DFT results

HISS gives a Si dangling bond (backed by two Si and one O) with P in place of the Si near the interface of SiO2 on Si(001) (1.3 Å into the Si from interface 1) (remark: one site in one model; shallow levels aren't counted) a single stable charge state over the full range of E$_{F}$ in the Si gap of 0.00 e. HSE06+rVV10 on r2SCAN+rVV10 geometries gives Ga (single atom) / free-standing 1L h-BN with one V_B (remark: the same calculation in r2SCAN+rVV10 missed its lab check) an E$_{b}$ at the lowest-energy site, relative to the free atom (positive = bound) of 9.09 eV, a relative energy of the permeation transition state (reference: isolated atom) of -8.70 eV, an energy relative to an adatom on the pristine sheet at its deepest site of -8.78 eV and a transition-state energy for passing through the sheet, relative to an adatom on the pristine sheet of -8.40 eV. r2SCAN+rVV10 predicts that a short-circuited TiN(111)/Hf$_{0.5}$Zr$_{0.5}$O$_{2}$(001)/TiN(111) capacitor with a polar Pca2_1 film and Ti-terminated electrodes (8-cation-layer single-domain film, chemically ordered alloy, rock-salt TiN electrodes strained to match it, abrupt interfaces, polarization relative to cubic fluorite, O-enriched top interface (1/6 atom added per outermost cation), polarized toward the top electrode) (remark: not checked against measurements) has a P$_{⊥}$ (E = 0, mid-film structure, vs. cubic fluorite) of 53.1 μC/cm2, a mid-film strain along the film normal, referenced to bulk with identical in-plane lattice constants of 0.1 % and an average out-of-plane polar cation–anion displacement in the bulk of 0.29 Å. r2SCAN+rVV10 predicts that the reaction [C2H3O2]* + WCl5 → Cl* + [C2H3O2]WCl4 at a full inhibitor layer of acetic acid (bound by AcOH + OH* → C2H3O2* + H2O; 3.4 per nm²), less one molecule per cell, on amorphous SiO$_{2}$ with 4.1×10¹⁴ OH/cm² (1.45 nm² supercell) (remark: an unconfirmed saddle; one patch of a glass that a learned potential made; the slab has a lower form) has a TS bond length of the reacting W–O pair of 2.37 Å, a TS bond length of the reacting Cl–Si pair of 2.48 Å, a TS bond length of the reacting W–Cl pair of 2.56 Å and a TS bond length of the reacting O–Si pair of 1.86 Å. PBE0-D3(BJ) gives gaseous Li(tfac) (tfac: trifluoroacetylacetonato) a total dipole moment of 4.06 D, a HOMO energy level of -6.84 eV, a computed H-L gap of 5.35 eV, a vibrational zero-point energy of 239.2 kJ mol⁻¹, a molar entropy under standard conditions of pressure, 298 K of 420 J/(mol K) and a harmonic frequency of the strongest IR band of 1688 1/cm. HSE gives the O vacancy paired with N at the O position (V$_\text{O}$–N$_\text{O}$) in beta-gallium oxide (charge 0, spin 1/2, on the O site with 3 Ga at a mean 1.91 Å and the O site with 4 Ga at a mean 2.01 Å, about Cs symmetry, nucleus: O with 3 Ga at 1.84 to 1.96 Å, 3.52 Å from the atom with the most spin, mean of 2 alike) (remark: this charge is never the stable one) a ¹⁷O A-tensor eigenvalue of smallest magnitude of -10.4 MHz, an intermediate-magnitude principal value of the ¹⁷O hyperfine tensor of -10.6 MHz, a largest-magnitude principal value of the ¹⁷O hyperfine tensor of -15.8 MHz and a core-polarisation term of the isotropic ¹⁷O HFCC of 1.03 MHz. HSE06 on r2SCAN+rVV10 geometries predicts that Hf$_{0.5}$Zr$_{0.5}$O$_{2}$, o-phase, Pbca, antipolar (coherent with the (111) plane of the polar phase at 0% biaxial strain, in its own most stable orientation, one SQS supercell (Hf$_{16}$Zr$_{16}$O$_{64}$)) (remark: not checked against measurements) has a computed bandgap of 5.65 eV. PBEsol ΔSCF on r2SCAN+rVV10 geometries gives a C atom (bonded to 3 H and C) of intact adsorbed BuSH on hydroxylated m-HfO$_{2}$($\bar{1}$11) slab with 2.3 singly coordinated and 2.3 bridge-bonded OH groups per nm² of surface (at a coverage of 0.76/nm²) (remark: its lab check passed, but had no case like this) an E$_{B}$(C 1s) (adsorbate-free surface E$_{vac}$ = 0, calibrated to one experimental line) of 289.57 eV. PW6B95-D3(BJ)//ωB97X-D3(BJ) (ωB97X-V for some structures) predicts that the gas-phase oxidative addition of H$_{2}$O to Ru(C$_{6}$H$_{6}$) to form RuH(C$_{6}$H$_{6}$)(OH) (remark: the same calculation in ωB97M-V missed its lab check on transition metals' reaction enthalpies) has a Δ$_{r}$H(298 K) of -141.6 kJ mol⁻¹. transition-state theory on optB88-vdW//r2SCAN+rVV10 gives bis(ethylcyclopentadienyl)ruthenium adsorbed on a full inhibitor layer of bis(dimethylamino)dimethylsilane (bound by SiMe2(NMe2)2 + H* → SiC4H12N* + C2H7N; 2.3 per nm²) on hydroxylated ($\bar{1}$11) surface of monoclinic ZrO$_{2}$, with 4.5 bridging OH groups per nm² (1.33 nm² supercell) (remark: not checked against measurements; the reference layer relaxed to a lower form; with estimated vibrations) a log10 of the molecular desorption rate constant in s⁻¹ at 150 °C of 10.2, a log10 of the molecular desorption rate constant in s⁻¹ at 250 °C of 11.8 and a log10 of the molecular desorption rate constant in s⁻¹ at 350 °C of 12.8. r2SCAN+rVV10 gives wz-AlN:B (8.33 at.% of cations) with B in unbroken [0001] columns (Al$_{44}$B$_{4}$N$_{48}$ cell at its equilibrium lattice parameters) (remark: not checked against measurements) an a-axis lattice constant of 3.063 Å and a c of 4.898 Å. r²SCAN predicts that an O atom (bonded to 2 In, 1 Ga and 1 Zn; 2.79 Å from the defect) at an O vacancy holding one H (charge -1; as H on metal; the missing O was bonded to 2 In and 1 Zn; nearest metals In at 1.6 Å, In at 2.1 Å, In at 2.2 Å, Zn at 2.6 Å and Zn at 3.1 Å) in amorphous In-Ga-Zn oxide (In:Ga:Zn = 3:1:1) (remark: not checked against measurements; a learned potential made the glass; it may ionize in a larger cell; metals trap two of the electrons, and in HSE06 such forms are almost never as stable as charge +1; without the cell's charged background, about 0.2 eV higher per unit of positive charge; with the core hole its sign may differ) has an initial-state O 1s binding energy relative to the average for oxygen in the defect-free film of -0.07 eV and an initial-state O 1s core-level binding energy shift relative to the same atom in the defect-free structure of 0.05 eV. harmonic transition-state theory on optB88-vdW//rev-vdW-DF2 gives the reaction TiF4* + Si* → TiF3* + SiF* on Si-terminated C49-TiSi2(021) (axes a < c < b) (remark: the same calculation in rev-vdW-DF2 missed its lab check on barriers; DFT didn't follow the whole path) a log10(k$_{f}$/s⁻¹) at 200 °C, per site at unit coverages of 9.0, a log10(k$_{f}$/s⁻¹) at 300 °C, per site at unit coverages of 9.4 and a log10(k$_{f}$/s⁻¹) at 400 °C, per site at unit coverages of 9.8. r²SCAN predicts that an In atom (bonded to 5 O; 3.44 Å from the defect) at interstitial H (charge -1; as H on metal; nearest metals In at 1.7 Å, Zn at 2.3 Å, Ga at 3.0 Å, In at 3.4 Å and In at 3.4 Å) in amorphous In-Ga-Zn oxide (In:Ga:Zn = 2:1:1) (remark: not checked against measurements; a learned potential made the glass; usually not the lowest form at this charge; without the cell's charged background, about 0.2 eV higher per unit of positive charge; with the core hole its sign may differ) has an initial-state In 1s binding energy relative to the average for indium in the defect-free film of -0.24 eV and an initial-state In 1s core-level binding energy shift relative to the same atom in the defect-free structure of -0.13 eV. PBE0-D3(BJ)//ωB97X-D3(BJ) predicts that the gas-phase DEA reaction POCl$_{3}$ + e⁻ → POCl$_{2}$ + Cl⁻ (remark: not checked against measurements) has a thermochemical threshold at 0 K of 0.10 eV. r²SCAN predicts that an O vacancy with added NH near the interface of amorphous HfO$_{2}$ on amorphous In$_{2}$O$_{3}$ (6.5 angstroms inside the In$_{2}$O$_{3}$ (amorphous) from interface 1) (remark: one site in one model; not checked against measurements) has a binding energy (positive if bound) relative to a free NH radical, charge 0 before and after of 4.83 eV. r2SCAN+rVV10//rev-vdW-DF2 predicts that the reaction Ru(Me-amd)2(CO)2* → Ru(Me-amd)(CO)2* + Me-amd* on Ru/Si-terminated CsCl-type RuSi(110) (Me-amd: N,N'-dimethylacetamidinate) (remark: this method puts whole depositions too far uphill) has a reaction energy at infinite separation of the adsorbed species of -3.17 eV. r²SCAN predicts that the Σ3 [1$\bar{1}$0](111) symmetric tilt grain boundary in RuAl of CsCl type, doped with N on an interstitial site (ground-state interstitial site, Γ = 1/0.62 atoms/nm²) (remark: not checked against measurements) has a ΔE$_{seg}$ (bulk interstitial reference in RuAl, negative = segregation favored) of 0.24 eV. r2SCAN-D4//ωB97X-D3(BJ) gives gaseous Mo(O)MeCl (name: chloro(methyl)oxomolybdenum) (remark: the singlet is spin-contaminated, so the true gap is probably about twice this) a ΔE(triplet → singlet) excluding zero-point energy of 0.24 eV. CCSD(T)//ωB97X-D3(BJ) gives dissociative electron ionisation of an isolated MgH$_{2}$ molecule into MgH⁺, atomic hydrogen and 2 outgoing electrons (remark: not checked against measurements) a thermochemical threshold at 0 K of 9.91 eV. transition-state theory on optB88-vdW//r2SCAN+rVV10 predicts that the reaction ethanedithiol → S* + C2H4* + S* + H* + H* (in which further bonds part too; ethanedithiol = 1,2-ethanedithiol) on bare W(110) slab (1.13 nm² periodic slab, gas held at 10 Pa) (remark: r2SCAN+rVV10 missed its lab check on sticking probabilities; other bonds change too; the saddle covers only part of the step; the saddle may be that of another motion; with estimated vibrations) has a log10(k/s⁻¹) from the adsorbed state at 250 °C of 10.8. DFT-LDA predicts that wurtzite AlN co-doped with Mg (4.17% of cation sites) and Ge (4.17% of cation sites) (cell and ions relaxed to zero stress, single Al$_{44}$Mg$_{2}$Ge$_{2}$N$_{48}$ SQS cell) (remark: the same calculation in r2SCAN+rVV10 missed its lab check) has an optical dielectric constant normal to the c-axis of 4.51 and a high-frequency dielectric constant parallel to the c axis of 4.72. r²SCAN gives an O atom (bonded to 1 In, 1 Ga and 1 Zn; to 2 In, 1 Ga and 1 Zn without the defect; 2.85 Å from the defect) at an O vacancy holding one H (charge +1; as H on metal; the missing O was bonded to 1 In, 1 Ga and 1 Zn; nearest metals Ga at 1.7 Å, Zn at 1.9 Å, In at 2.9 Å, Zn at 3.5 Å and Ga at 3.5 Å) in non-crystalline In–Ga–Zn oxide with [In]:[Ga]:[Zn] = 1:2:1 (remark: not checked against measurements; a learned potential made the glass; includes a lasting rearrangement of the glass; without the cell's charged background, about 0.2 eV higher per unit of positive charge; with the core hole its sign may differ) an initial-state O 1s binding energy relative to the average for oxygen in the defect-free film of -0.12 eV and an initial-state O 1s core-level binding energy shift relative to the same atom in the defect-free structure of -0.42 eV. r2SCAN-D4//PBE0-D3(BJ) predicts that the gas-phase reaction Si2Cl6 → SiCl4 + SiCl2 (remark: the same calculation in ωB97M-V missed its lab check on main-group barriers) has a ΔH‡_298 (single step) of 190.5 kJ mol⁻¹.